Relaxed structures from a DFT study of a Ga vacancy near the interface of pseudomorphic Al0.25Ga0.75N on GaN(0001)

They can include metastable forms and reference structures, such as a clean host or a free molecule. Learned potentials proposed many of the starting structures, and made any amorphous part.

A periodic cell (Al20Ga139N160, charge +4, net moment 1 μB), relaxed in HSE06:
319
Lattice="12.7344 0 0 0 11.0283 0 0 0 25.7721" pbc="T T T"
N 0.001 7.333 0.647
N 6.306 1.823 0.72
N 9.617 1.819 0.68
N 4.761 4.547 0.702
N 11.165 4.544 0.702
N 1.591 4.638 0.707
N 7.959 4.573 0.708
N 3.183 7.336 0.685
N 6.363 7.346 0.659
N 9.558 7.348 0.702
N 4.766 10.12 0.689
N 7.962 10.12 0.692
N 11.148 10.12 0.689
N 2.821 1.773 0.842
N 0.358 1.779 0.88
Ga 7.964 0.926 1.338
Ga 9.55 3.656 1.347
Ga 4.819 6.378 1.333
Ga 7.956 6.417 1.334
Ga 11.107 6.374 1.335
Ga 6.421 9.173 1.334
Ga 9.499 9.179 1.347
Ga 4.737 0.89 1.391
Ga 11.18 0.892 1.388
Ga 3.148 3.75 1.377
Ga 6.371 3.662 1.359
Ga 0.04 3.75 1.387
Ga 1.589 6.454 1.36
Ga 12.402 8.98 1.44
N 1.592 1.363 1.479
Ga 3.519 8.988 1.456
N 1.599 1.1 2.881
N 4.769 0.937 3.298
N 7.963 0.936 3.281
N 11.151 0.938 3.296
N 0.003 3.733 3.302
N 3.185 3.732 3.295
N 6.367 3.694 3.297
N 9.555 3.692 3.289
N 1.592 6.466 3.292
N 4.776 6.461 3.276
N 7.959 6.451 3.281
N 11.149 6.46 3.277
N 3.192 9.215 3.276
N 6.364 9.208 3.276
N 9.557 9.21 3.284
N 12.73 9.213 3.263
Ga 1.593 10.115 3.842
Ga 3.224 1.911 3.901
Ga 12.699 1.91 3.9
Ga 7.962 4.615 3.947
Ga 6.377 7.368 3.949
Ga 9.544 7.367 3.946
Ga 7.96 10.131 3.948
Ga 6.386 1.866 3.951
Ga 9.537 1.866 3.952
Ga 1.594 4.632 3.974
Ga 4.799 4.627 3.959
Ga 11.122 4.626 3.959
Ga 0 7.337 3.977
Ga 3.186 7.336 3.976
Ga 4.811 10.142 3.976
Ga 11.113 10.143 3.974
N 0.019 1.855 5.825
N 3.169 1.855 5.825
N 1.593 10.163 5.773
N 6.367 1.856 5.882
N 9.555 1.856 5.883
N 1.594 4.624 5.894
N 4.776 4.617 5.887
N 7.961 4.613 5.884
N 11.145 4.617 5.887
N 0.004 7.379 5.89
N 3.183 7.378 5.889
N 6.368 7.371 5.882
N 9.554 7.37 5.881
N 4.779 10.129 5.886
N 7.96 10.126 5.881
N 11.143 10.129 5.884
Ga 1.593 0.947 6.522
Ga 4.775 0.944 6.532
Ga 7.961 0.935 6.545
Ga 11.147 0.944 6.531
Ga 0.002 3.698 6.537
Ga 3.185 3.698 6.536
Ga 6.372 3.696 6.547
Ga 9.549 3.696 6.546
Ga 7.961 6.449 6.544
Ga 0.006 9.222 6.523
Ga 3.181 9.221 6.523
Ga 6.375 9.203 6.55
Ga 9.546 9.203 6.549
Ga 1.594 6.456 6.56
Ga 4.783 6.454 6.553
Ga 11.138 6.454 6.552
N 1.593 0.933 8.453
N 4.771 0.938 8.466
N 7.96 0.933 8.48
N 11.15 0.937 8.466
N 0.002 3.686 8.472
N 3.184 3.686 8.47
N 6.368 3.691 8.483
N 9.553 3.692 8.481
N 1.593 6.449 8.486
N 7.961 6.449 8.481
N 4.775 6.45 8.484
N 11.146 6.45 8.484
N 0.011 9.213 8.457
N 3.176 9.212 8.46
N 6.367 9.206 8.482
N 9.554 9.206 8.484
Ga 0.003 1.85 9.131
Ga 3.184 1.852 9.128
Ga 6.368 1.851 9.131
Ga 9.554 1.853 9.129
Ga 1.595 4.607 9.132
Ga 4.775 4.609 9.133
Ga 7.962 4.611 9.136
Ga 11.144 4.609 9.133
Ga 0.002 7.372 9.13
Ga 3.185 7.371 9.133
Ga 6.37 7.366 9.136
Ga 9.551 7.365 9.138
Ga 1.592 10.129 9.132
Ga 4.775 10.127 9.126
Ga 7.96 10.125 9.137
Ga 11.149 10.127 9.126
N 0.004 1.844 11.074
N 3.183 1.846 11.069
N 6.367 1.844 11.076
N 9.555 1.846 11.071
N 1.596 4.606 11.076
N 4.772 4.606 11.078
N 7.963 4.606 11.079
N 11.144 4.606 11.078
N 0.002 7.366 11.071
N 3.185 7.364 11.076
N 6.369 7.362 11.076
N 9.553 7.359 11.081
N 1.591 10.123 11.074
N 4.776 10.121 11.071
N 7.958 10.12 11.08
N 11.149 10.121 11.071
Ga 1.595 0.93 11.727
Ga 4.774 0.929 11.723
Ga 7.963 0.93 11.722
Ga 11.143 0.929 11.723
Ga 0.002 3.684 11.712
Ga 3.185 3.682 11.724
Ga 6.368 3.685 11.711
Ga 9.553 3.683 11.723
Ga 1.591 6.445 11.722
Ga 4.778 6.444 11.724
Ga 7.959 6.443 11.726
Ga 11.147 6.444 11.724
Ga 0.002 9.199 11.726
Ga 3.185 9.202 11.714
Ga 6.367 9.198 11.723
Ga 9.554 9.2 11.712
N 1.623 0.939 13.684
N 4.746 0.94 13.681
N 7.99 0.941 13.679
N 11.115 0.94 13.681
N 3.185 3.644 13.681
N 9.552 3.645 13.679
N 0.002 3.678 13.657
N 6.368 3.68 13.656
N 1.563 6.455 13.681
N 4.805 6.455 13.681
N 7.93 6.454 13.682
N 11.175 6.455 13.681
N 0.003 9.161 13.684
N 3.184 9.196 13.66
N 6.367 9.161 13.681
N 9.553 9.196 13.657
Ga 0.002 1.843 14.297
Al 3.185 1.841 14.284
Ga 6.369 1.844 14.293
Al 9.552 1.842 14.28
Ga 1.592 4.597 14.292
Ga 4.779 4.597 14.293
Ga 7.959 4.597 14.294
Ga 11.145 4.597 14.293
Al 0.002 7.356 14.283
Ga 3.185 7.358 14.296
Al 6.369 7.356 14.28
Ga 9.552 7.358 14.293
Ga 1.595 10.112 14.3
Ga 4.775 10.112 14.297
Ga 7.962 10.113 14.293
Ga 11.143 10.112 14.296
N 3.183 1.836 16.187
N 9.551 1.837 16.18
N 0.001 7.352 16.186
N 6.369 7.351 16.18
N 0.003 1.871 16.262
N 6.369 1.871 16.255
N 1.563 4.576 16.254
N 4.808 4.575 16.255
N 7.93 4.575 16.257
N 11.173 4.575 16.255
N 3.186 7.387 16.262
N 9.552 7.386 16.255
N 1.623 10.09 16.268
N 4.745 10.09 16.262
N 7.99 10.092 16.256
N 11.115 10.09 16.262
Ga 4.774 0.923 16.843
Ga 7.967 0.922 16.847
Ga 11.133 0.923 16.842
Al 0.001 3.677 16.841
Ga 3.185 3.669 16.843
Al 6.369 3.673 16.845
Ga 9.551 3.666 16.847
Ga 1.587 6.432 16.842
Ga 4.787 6.433 16.842
Ga 7.954 6.434 16.844
Ga 11.147 6.433 16.842
Ga 0 9.18 16.849
Al 3.187 9.188 16.85
Ga 6.371 9.18 16.844
Al 9.549 9.187 16.842
Ga 1.6 0.921 16.851
N 0.001 3.673 18.747
N 9.549 9.184 18.747
N 1.625 0.928 18.841
N 4.748 0.934 18.815
N 7.992 0.933 18.821
N 11.107 0.934 18.815
N 3.184 3.634 18.816
N 9.552 3.631 18.82
N 6.368 3.667 18.751
N 1.561 6.439 18.816
N 4.813 6.44 18.814
N 7.928 6.444 18.815
N 11.171 6.441 18.813
N 0 9.147 18.838
N 6.37 9.146 18.816
N 3.185 9.184 18.768
Al 3.196 1.838 19.39
Ga 6.37 1.839 19.405
Al 9.549 1.833 19.407
Ga 12.723 1.847 19.384
Ga 1.588 4.579 19.401
Ga 4.785 4.581 19.4
Ga 7.954 4.585 19.399
Ga 11.147 4.583 19.4
Ga 3.189 7.336 19.383
Al 6.371 7.344 19.398
Al 12.732 7.33 19.387
Ga 9.549 7.351 19.395
Ga 1.599 10.094 19.393
Ga 4.784 10.108 19.39
Ga 7.965 10.102 19.398
Ga 11.124 10.107 19.386
N 3.197 1.838 21.302
N 9.555 1.824 21.319
N 6.369 7.342 21.305
N 12.73 7.318 21.294
N 6.364 1.86 21.391
N 12.725 1.875 21.371
N 1.562 4.557 21.39
N 4.807 4.557 21.384
N 7.927 4.564 21.376
N 11.177 4.558 21.384
N 3.192 7.357 21.363
N 9.553 7.38 21.375
N 4.76 10.094 21.377
N 7.992 10.086 21.378
N 11.095 10.095 21.376
N 1.624 10.071 21.457
Ga 1.599 0.964 21.869
Ga 1.589 6.418 21.941
Ga 4.796 6.413 21.949
Al 3.24 9.145 21.897
Ga 12.675 9.134 21.877
Ga 6.38 9.169 21.949
Ga 4.768 0.922 21.971
Ga 7.966 0.915 21.965
Ga 11.138 0.924 21.963
Ga 3.189 3.66 21.969
Al 6.372 3.663 21.964
Ga 9.546 3.657 21.959
Al 12.732 3.667 21.971
Ga 7.954 6.423 21.953
Ga 11.136 6.412 21.951
Al 9.539 9.177 21.955
N 3.219 9.151 23.843
N 1.623 0.908 23.901
N 7.996 0.937 23.948
N 0.014 3.637 23.904
N 9.552 3.621 23.934
N 6.367 3.66 23.872
N 1.56 6.442 23.923
N 4.812 6.427 23.93
N 7.926 6.44 23.928
N 11.179 6.429 23.93
N 6.366 9.142 23.929
N 12.711 9.119 23.916
N 9.555 9.181 23.866
N 4.697 0.942 23.99
N 11.151 0.94 23.98
N 3.169 3.595 23.974
Ga 1.591 10.065 23.951
Ga 0.059 1.812 24.522
Al 3.114 1.806 24.549
Ga 6.36 1.837 24.525
Al 9.562 1.834 24.54
Ga 1.59 4.592 24.517
Ga 4.783 4.565 24.508
Ga 7.956 4.58 24.515
Ga 11.142 4.568 24.507
Ga 3.192 7.318 24.485
Al 6.371 7.337 24.518
Ga 9.549 7.34 24.505
Al 12.732 7.319 24.502
Ga 4.786 10.102 24.491
Ga 7.964 10.103 24.5
Ga 11.128 10.101 24.492

A periodic cell (Al20Ga139N160, charge +3), relaxed in HSE06:
319
Lattice="12.7344 0 0 0 11.0283 0 0 0 25.7721" pbc="T T T"
N 3.29 1.898 0.613
N 6.399 1.836 0.704
N 9.569 1.837 0.663
N 11.18 4.531 0.72
N 1.598 4.589 0.721
N 4.793 4.615 0.703
N 7.97 4.589 0.706
N 0.009 7.339 0.662
N 9.562 7.331 0.705
N 3.172 7.359 0.691
N 6.377 7.366 0.659
N 4.798 10.127 0.681
N 7.97 10.117 0.691
N 11.105 10.1 0.701
N 0.119 1.693 0.93
Ga 7.958 0.926 1.327
Ga 4.741 0.973 1.291
Ga 3.203 3.626 1.291
Ga 6.37 3.67 1.328
Ga 9.545 3.665 1.342
Ga 4.821 6.409 1.321
Ga 7.951 6.421 1.328
Ga 11.12 6.367 1.334
Ga 6.413 9.191 1.323
Ga 9.488 9.155 1.346
Ga 11.033 0.875 1.391
Ga 0.048 3.687 1.412
Ga 1.597 6.417 1.35
Ga 3.5 9.04 1.428
Ga 12.419 9.01 1.438
N 0.927 0.761 1.574
N 1.111 0.836 2.822
N 4.768 0.927 3.273
N 7.942 0.921 3.283
N 11.058 0.921 3.312
N 3.17 3.715 3.277
N 6.351 3.691 3.29
N 9.533 3.685 3.295
N 12.711 3.737 3.333
N 1.58 6.45 3.294
N 7.94 6.448 3.284
N 11.124 6.447 3.283
N 4.761 6.476 3.276
N 3.166 9.224 3.266
N 6.346 9.208 3.278
N 9.527 9.194 3.291
N 12.682 9.167 3.288
Ga 1.545 10.08 3.846
Ga 6.391 1.86 3.933
Ga 12.577 1.937 3.938
Ga 7.942 4.615 3.938
Ga 4.791 4.651 3.932
Ga 6.364 7.374 3.941
Ga 9.526 7.358 3.944
Ga 7.939 10.121 3.946
Ga 9.487 1.865 3.965
Ga 3.44 2.019 4.009
Ga 1.587 4.618 3.966
Ga 11.096 4.629 3.961
Ga 3.167 7.345 3.957
Ga 12.713 7.315 3.971
Ga 4.788 10.143 3.958
Ga 11.08 10.122 3.978
N 12.722 1.853 5.847
N 1.574 10.154 5.781
N 3.171 1.859 5.866
N 6.352 1.853 5.879
N 9.532 1.856 5.898
N 1.582 4.617 5.897
N 4.761 4.617 5.877
N 7.945 4.611 5.884
N 11.126 4.614 5.897
N 3.168 7.378 5.882
N 6.355 7.369 5.882
N 9.539 7.365 5.886
N 12.723 7.369 5.893
N 4.763 10.126 5.882
N 7.944 10.124 5.886
N 11.124 10.123 5.895
Ga 1.569 0.938 6.512
Ga 7.943 0.931 6.548
Ga 11.12 0.934 6.542
Ga 6.357 3.695 6.539
Ga 9.531 3.696 6.55
Ga 12.72 3.701 6.541
Ga 7.946 6.446 6.54
Ga 4.768 6.456 6.541
Ga 3.165 9.218 6.518
Ga 6.359 9.199 6.543
Ga 9.529 9.197 6.55
Ga 12.723 9.212 6.522
Ga 4.781 0.925 6.552
Ga 3.172 3.719 6.555
Ga 1.58 6.455 6.552
Ga 11.123 6.45 6.553
N 1.584 0.933 8.448
N 4.765 0.933 8.479
N 7.948 0.931 8.485
N 11.137 0.934 8.475
N 3.176 3.689 8.482
N 6.357 3.69 8.481
N 9.541 3.69 8.487
N 12.727 3.687 8.479
N 1.584 6.448 8.484
N 4.764 6.449 8.479
N 7.95 6.446 8.481
N 11.135 6.448 8.487
N -0.001 9.21 8.46
N 3.166 9.211 8.459
N 6.356 9.204 8.481
N 9.542 9.203 8.487
Ga 3.173 1.85 9.127
Ga 12.728 1.849 9.129
Ga 6.36 1.853 9.136
Ga 9.542 1.851 9.131
Ga 1.583 4.609 9.135
Ga 4.769 4.611 9.135
Ga 7.951 4.61 9.134
Ga 11.133 4.608 9.135
Ga 3.175 7.369 9.128
Ga 6.36 7.364 9.131
Ga 9.541 7.362 9.137
Ga 12.727 7.37 9.128
Ga 1.582 10.127 9.127
Ga 4.765 10.12 9.128
Ga 7.948 10.122 9.136
Ga 11.138 10.122 9.127
N -0.001 1.843 11.072
N 3.177 1.846 11.067
N 6.362 1.844 11.078
N 9.549 1.846 11.072
N 1.59 4.606 11.078
N 4.768 4.606 11.078
N 7.957 4.605 11.079
N 11.139 4.605 11.079
N 3.18 7.363 11.073
N 6.363 7.361 11.072
N 9.547 7.358 11.081
N 12.732 7.365 11.07
N 1.586 10.122 11.07
N 4.771 10.119 11.072
N 7.953 10.119 11.08
N 11.144 10.119 11.072
Ga 1.59 0.928 11.726
Ga 4.769 0.928 11.722
Ga 7.958 0.928 11.723
Ga 11.139 0.927 11.722
Ga 3.18 3.682 11.723
Ga 6.364 3.685 11.713
Ga 9.548 3.682 11.723
Ga 12.731 3.683 11.712
Ga 1.587 6.445 11.722
Ga 4.773 6.445 11.723
Ga 7.954 6.442 11.725
Ga 11.143 6.443 11.724
Ga 3.179 9.2 11.712
Ga 6.363 9.196 11.723
Ga 9.549 9.199 11.712
Ga 12.732 9.198 11.724
N 1.623 0.939 13.68
N 4.745 0.94 13.677
N 7.991 0.941 13.677
N 11.116 0.939 13.678
N 3.184 3.644 13.677
N 9.553 3.645 13.677
N 0.001 3.678 13.655
N 6.369 3.681 13.654
N 1.563 6.455 13.678
N 4.805 6.456 13.677
N 7.931 6.454 13.678
N 11.176 6.455 13.679
N 0.002 9.16 13.68
N 3.183 9.195 13.655
N 6.367 9.16 13.678
N 9.554 9.195 13.655
Ga 0.002 1.843 14.297
Al 3.185 1.841 14.282
Ga 6.37 1.843 14.292
Al 9.553 1.842 14.28
Ga 1.592 4.598 14.293
Ga 4.779 4.598 14.292
Ga 7.96 4.598 14.294
Ga 11.146 4.598 14.294
Al 0.002 7.356 14.284
Ga 3.185 7.358 14.296
Al 6.369 7.355 14.279
Ga 9.553 7.357 14.294
Ga 1.595 10.112 14.299
Ga 4.775 10.111 14.295
Ga 7.963 10.112 14.293
Ga 11.144 10.112 14.297
N 3.188 1.837 16.18
N 9.559 1.838 16.176
N 6.375 1.872 16.249
N 1.567 4.577 16.25
N 4.812 4.577 16.249
N 0.005 7.353 16.183
N 6.375 7.351 16.174
N 0.007 1.871 16.256
N 7.937 4.576 16.251
N 11.179 4.576 16.252
N 3.189 7.387 16.255
N 9.558 7.386 16.252
N 1.627 10.091 16.261
N 4.75 10.09 16.254
N 7.997 10.092 16.25
N 11.12 10.091 16.258
Ga 4.778 0.923 16.842
Ga 7.974 0.923 16.846
Ga 11.14 0.923 16.847
Al 0.006 3.676 16.844
Ga 3.19 3.67 16.844
Al 6.375 3.675 16.841
Ga 1.591 6.434 16.846
Ga 4.791 6.435 16.843
Ga 7.959 6.435 16.846
Ga 11.154 6.433 16.849
Al 3.189 9.189 16.849
Ga 6.376 9.18 16.842
Al 9.557 9.188 16.844
Ga 1.605 0.922 16.851
Ga 9.558 3.667 16.85
Ga 0.006 9.181 16.854
N 0.009 3.671 18.743
N 6.38 3.672 18.737
N 9.562 9.183 18.744
N 1.634 0.93 18.828
N 4.758 0.934 18.804
N 8.006 0.933 18.811
N 11.12 0.933 18.813
N 3.192 3.638 18.808
N 9.564 3.633 18.817
N 1.568 6.441 18.813
N 4.82 6.447 18.806
N 7.939 6.446 18.81
N 11.184 6.442 18.815
N 0.011 9.148 18.833
N 6.381 9.146 18.805
N 3.191 9.185 18.756
Ga 0.004 1.845 19.395
Al 3.204 1.839 19.39
Ga 6.383 1.843 19.395
Al 9.562 1.833 19.408
Ga 1.593 4.58 19.405
Ga 4.796 4.586 19.395
Ga 7.964 4.586 19.401
Ga 11.161 4.582 19.41
Al 0.008 7.336 19.398
Ga 3.196 7.341 19.39
Al 6.38 7.346 19.397
Ga 9.56 7.351 19.401
Ga 1.61 10.101 19.404
Ga 4.791 10.104 19.386
Ga 7.976 10.102 19.397
Ga 11.137 10.106 19.396
N 3.212 1.841 21.286
N 9.574 1.827 21.312
N 0.009 7.328 21.304
N 6.383 7.343 21.296
N 0.008 1.871 21.372
N 6.388 1.869 21.362
N 1.564 4.559 21.381
N 4.827 4.567 21.362
N 7.944 4.567 21.37
N 11.195 4.558 21.389
N 3.198 7.363 21.364
N 9.567 7.377 21.374
N 1.639 10.082 21.436
N 4.77 10.084 21.354
N 8.007 10.084 21.367
N 11.114 10.091 21.379
Ga 4.795 0.919 21.946
Ga 1.624 0.971 21.905
Ga 12.706 9.148 21.902
Al 3.242 9.155 21.906
Ga 6.391 9.171 21.946
Ga 7.98 0.916 21.955
Ga 11.154 0.922 21.973
Al 0.014 3.658 21.989
Ga 3.206 3.67 21.957
Al 6.384 3.666 21.959
Ga 9.561 3.659 21.963
Ga 1.599 6.416 21.955
Ga 4.807 6.418 21.951
Ga 7.964 6.424 21.955
Ga 11.154 6.414 21.963
Al 9.554 9.176 21.957
N 3.227 9.161 23.847
N 1.666 0.938 23.919
N 4.769 0.924 23.901
N 8.02 0.931 23.924
N 0.025 3.612 23.925
N 3.197 3.635 23.91
N 9.567 3.626 23.933
N 6.382 3.667 23.861
N 1.568 6.436 23.933
N 4.825 6.445 23.923
N 7.937 6.441 23.925
N 11.196 6.427 23.94
N 0.005 9.135 23.94
N 6.385 9.141 23.917
N 9.567 9.172 23.864
N 11.154 0.931 23.973
Ga 1.619 10.102 24.036
Ga 6.385 1.837 24.516
Al 9.567 1.834 24.526
Ga 1.613 4.568 24.526
Ga 4.794 4.577 24.515
Ga 7.965 4.582 24.515
Ga 11.164 4.559 24.524
Al 0.015 7.323 24.517
Ga 3.201 7.324 24.489
Al 6.383 7.345 24.518
Ga 9.56 7.334 24.509
Ga 4.809 10.116 24.484
Ga 7.976 10.104 24.497
Ga 11.131 10.097 24.502
Ga 0.066 1.776 24.567
Al 3.237 1.843 24.57

A periodic cell (Al20Ga139N160, charge +3), relaxed in HSE06:
319
Lattice="12.7344 0 0 0 11.0283 0 0 0 25.7721" pbc="T T T"
N 9.519 1.861 0.65
N 6.296 1.836 0.71
N 4.704 4.533 0.72
N 1.584 4.608 0.695
N 7.932 4.579 0.705
N 11.122 4.622 0.689
N 6.355 7.32 0.664
N 0.032 7.443 0.678
N 3.18 7.405 0.711
N 9.536 7.351 0.694
N 4.819 10.083 0.711
N 7.967 10.108 0.705
N 11.149 10.116 0.69
N 2.948 1.588 0.832
N 1.701 10.425 0.872
Ga 7.877 0.913 1.338
Ga 4.762 6.414 1.339
Ga 7.939 6.417 1.338
Ga 1.614 6.508 1.348
Ga 11.142 6.522 1.336
Ga 6.387 9.147 1.343
N 1.729 0.833 1.392
Ga 10.807 0.759 1.433
Ga 4.753 0.851 1.376
Ga 3.113 3.608 1.375
Ga 6.335 3.669 1.357
Ga 9.519 3.693 1.351
Ga 3.25 9.23 1.389
Ga 9.519 9.154 1.351
Ga 0.034 9.293 1.372
Ga 12.719 4.045 1.452
N 1.698 0.858 2.942
N 4.821 0.887 3.303
N 7.987 0.912 3.28
N 11.157 0.911 3.261
N 3.185 3.65 3.293
N 0.014 3.668 3.275
N 6.377 3.661 3.297
N 9.561 3.671 3.286
N 1.604 6.42 3.285
N 4.789 6.41 3.285
N 7.974 6.423 3.285
N 11.166 6.428 3.277
N 0.026 9.192 3.29
N 3.234 9.159 3.31
N 6.399 9.167 3.29
N 9.577 9.184 3.288
Ga 0.062 1.8 3.805
Ga 3.238 1.808 3.882
Ga 4.792 4.581 3.942
Ga 7.959 4.593 3.945
Ga 0.019 7.343 3.946
Ga 6.382 7.333 3.946
Ga 9.558 7.34 3.945
Ga 1.646 10.075 3.881
Ga 7.976 10.097 3.945
Ga 6.395 1.83 3.952
Ga 9.546 1.854 3.963
Ga 1.63 4.596 3.965
Ga 11.124 4.598 3.961
Ga 3.212 7.326 3.952
Ga 4.822 10.081 3.964
Ga 11.163 10.076 3.961
N 0.044 1.811 5.766
N 3.188 1.813 5.825
N 1.614 10.116 5.824
N 6.387 1.827 5.888
N 9.572 1.83 5.883
N 1.605 4.585 5.882
N 4.785 4.58 5.881
N 7.973 4.585 5.884
N 11.159 4.584 5.881
N 0.017 7.346 5.879
N 3.196 7.338 5.887
N 6.38 7.337 5.886
N 9.568 7.342 5.882
N 4.799 10.094 5.893
N 7.978 10.099 5.883
N 11.16 10.101 5.88
Ga 1.611 0.907 6.513
Ga 4.79 0.906 6.524
Ga 7.975 0.905 6.543
Ga 11.176 0.915 6.506
Ga 0.018 3.649 6.506
Ga 3.199 3.654 6.52
Ga 6.38 3.666 6.54
Ga 9.56 3.671 6.543
Ga 1.605 6.426 6.542
Ga 4.789 6.419 6.54
Ga 7.972 6.423 6.54
Ga 11.159 6.428 6.54
Ga 0.026 9.188 6.52
Ga 3.2 9.182 6.524
Ga 6.388 9.174 6.543
Ga 9.564 9.179 6.541
N 1.601 0.912 8.452
N 4.783 0.913 8.466
N 7.973 0.911 8.48
N 11.164 0.916 8.45
N 0.01 3.657 8.452
N 3.193 3.661 8.462
N 6.378 3.669 8.482
N 9.562 3.669 8.479
N 1.601 6.422 8.478
N 4.784 6.424 8.48
N 7.971 6.426 8.48
N 11.155 6.425 8.477
N 0.017 9.186 8.461
N 3.19 9.184 8.468
N 6.38 9.182 8.483
N 9.565 9.183 8.481
Ga 0.013 1.828 9.122
Ga 3.193 1.828 9.119
Ga 6.377 1.829 9.125
Ga 9.567 1.829 9.119
Ga 1.602 4.582 9.115
Ga 4.781 4.585 9.125
Ga 7.97 4.589 9.13
Ga 11.156 4.585 9.12
Ga 0.012 7.348 9.122
Ga 3.193 7.344 9.124
Ga 6.377 7.343 9.128
Ga 9.562 7.343 9.13
Ga 1.603 10.105 9.122
Ga 4.786 10.103 9.12
Ga 7.97 10.102 9.131
Ga 11.16 10.107 9.116
N 0.007 1.83 11.069
N 3.187 1.832 11.065
N 6.372 1.829 11.073
N 9.56 1.832 11.066
N 1.598 4.589 11.066
N 4.776 4.59 11.073
N 7.968 4.591 11.078
N 11.15 4.59 11.07
N 3.188 7.346 11.073
N 6.373 7.346 11.072
N 9.558 7.345 11.077
N 0.006 7.35 11.067
N 1.595 10.108 11.07
N 4.782 10.106 11.07
N 7.964 10.106 11.078
N 11.153 10.109 11.067
Ga 1.599 0.916 11.719
Ga 4.777 0.915 11.717
Ga 7.967 0.916 11.717
Ga 11.148 0.916 11.718
Ga 0.006 3.671 11.707
Ga 3.187 3.668 11.717
Ga 6.371 3.671 11.706
Ga 9.558 3.668 11.717
Ga 1.595 6.428 11.714
Ga 4.781 6.429 11.717
Ga 7.962 6.43 11.72
Ga 11.151 6.429 11.717
Ga 0.006 9.186 11.717
Ga 3.188 9.186 11.705
Ga 6.372 9.183 11.717
Ga 9.559 9.187 11.706
N 1.621 0.935 13.679
N 4.744 0.935 13.676
N 7.99 0.936 13.677
N 11.114 0.935 13.678
N 3.182 3.639 13.677
N 9.552 3.64 13.678
N 0.001 3.673 13.655
N 6.366 3.675 13.652
N 1.562 6.447 13.674
N 4.805 6.449 13.676
N 7.929 6.449 13.679
N 11.174 6.448 13.677
N 0.001 9.155 13.677
N 3.183 9.189 13.653
N 6.367 9.154 13.676
N 9.553 9.19 13.653
Ga 0 1.839 14.295
Al 3.183 1.837 14.279
Ga 6.366 1.839 14.289
Al 9.551 1.837 14.279
Ga 1.589 4.593 14.293
Ga 4.776 4.593 14.29
Ga 7.956 4.593 14.29
Ga 11.145 4.593 14.292
Al 0.001 7.351 14.275
Ga 3.183 7.352 14.29
Al 6.366 7.351 14.278
Ga 9.551 7.353 14.289
Ga 1.594 10.108 14.292
Ga 4.774 10.107 14.29
Ga 7.96 10.107 14.289
Ga 11.141 10.108 14.292
N 3.177 1.839 16.182
N 9.546 1.838 16.182
N 6.361 7.354 16.178
N 12.732 7.354 16.176
N 6.36 1.875 16.251
N 12.729 1.875 16.262
N 1.555 4.58 16.258
N 4.8 4.58 16.252
N 7.922 4.578 16.252
N 11.169 4.58 16.257
N 3.179 7.389 16.253
N 9.546 7.389 16.252
N 1.618 10.095 16.257
N 4.74 10.093 16.251
N 7.983 10.093 16.252
N 11.108 10.095 16.257
Ga 1.593 0.925 16.849
Ga 4.764 0.922 16.844
Ga 7.956 0.924 16.843
Ga 11.129 0.925 16.849
Ga 3.18 3.671 16.843
Al 6.359 3.677 16.844
Ga 9.542 3.672 16.841
Al 12.729 3.68 16.849
Ga 1.581 6.442 16.847
Ga 4.776 6.438 16.847
Ga 7.945 6.439 16.843
Ga 11.145 6.443 16.843
Al 3.182 9.191 16.842
Ga 6.36 9.183 16.847
Al 9.543 9.192 16.841
Ga 12.73 9.183 16.841
N 6.352 3.678 18.748
N 3.179 9.194 18.745
N 9.539 9.195 18.744
N 1.611 0.944 18.832
N 4.732 0.939 18.813
N 7.974 0.942 18.812
N 11.1 0.942 18.832
N 3.175 3.644 18.813
N 9.537 3.646 18.811
N 12.725 3.682 18.763
N 1.552 6.46 18.82
N 4.796 6.454 18.818
N 7.915 6.456 18.812
N 11.167 6.463 18.813
N 6.354 9.157 18.817
N 12.726 9.156 18.812
Al 3.182 1.847 19.395
Ga 6.351 1.848 19.404
Al 9.526 1.847 19.391
Ga 12.721 1.852 19.399
Ga 1.588 4.603 19.397
Ga 4.77 4.596 19.408
Ga 7.935 4.597 19.398
Ga 11.128 4.606 19.389
Ga 3.179 7.367 19.409
Al 6.355 7.356 19.404
Ga 9.537 7.363 19.397
Al 12.726 7.359 19.406
Ga 1.592 10.099 19.389
Ga 4.76 10.111 19.41
Ga 7.951 10.11 19.399
Ga 11.127 10.098 19.39
N 3.18 1.849 21.3
N 9.514 1.851 21.297
N 6.35 7.355 21.305
N 12.727 7.37 21.315
N 6.34 1.879 21.383
N 12.713 1.887 21.439
N 1.562 4.593 21.38
N 4.784 4.578 21.387
N 7.904 4.581 21.371
N 11.148 4.601 21.367
N 3.176 7.405 21.388
N 9.533 7.395 21.372
N 1.617 10.088 21.369
N 4.727 10.101 21.392
N 7.976 10.098 21.374
N 11.101 10.081 21.375
Ga 1.623 0.907 21.89
Ga 11.067 0.904 21.891
Ga 9.525 3.685 21.949
Al 12.717 3.739 21.91
Ga 4.75 0.928 21.982
Ga 7.931 0.926 21.959
Ga 3.173 3.664 21.98
Al 6.346 3.681 21.968
Ga 4.769 6.44 21.968
Ga 7.933 6.441 21.955
Ga 1.581 6.457 21.962
Ga 11.134 6.463 21.956
Ga 0.002 9.195 21.971
Al 3.173 9.2 21.985
Ga 6.354 9.182 21.96
Al 9.528 9.19 21.957
N 7.96 0.947 23.934
N 11.063 0.942 23.923
N 1.591 0.952 23.904
N 6.34 3.679 23.873
N 9.534 3.651 23.925
N 12.711 3.723 23.853
N 4.785 6.448 23.942
N 1.548 6.466 23.938
N 7.912 6.455 23.925
N 11.178 6.483 23.935
N 6.354 9.147 23.93
N 3.148 9.225 23.909
N 9.541 9.201 23.864
N 4.684 0.946 23.974
Ga 12.695 1.858 24.019
N 3.149 3.599 23.982
N 0.019 9.196 23.972
Ga 6.327 1.849 24.522
Al 9.507 1.86 24.51
Ga 1.584 4.614 24.503
Ga 4.753 4.584 24.532
Ga 7.926 4.6 24.517
Ga 11.109 4.627 24.493
Al 6.352 7.345 24.532
Al 0.005 7.384 24.538
Ga 3.175 7.375 24.524
Ga 9.529 7.363 24.504
Ga 4.774 10.104 24.532
Ga 7.944 10.11 24.515
Ga 11.123 10.104 24.499
Al 3.109 1.8 24.585
Ga 1.594 10.179 24.573
